DFT results

Calculations on the (131) surface of Co2HfGe [Cmcm] with DFT-r2SCAN yield a surface energy of 2.23 J/m².
With DFT-r2SCAN, we obtain for W2Cs3Si2N8 (011) [Pmm2] (remark: perhaps lowered by a distortion) a surface energy of 0.92 J/m².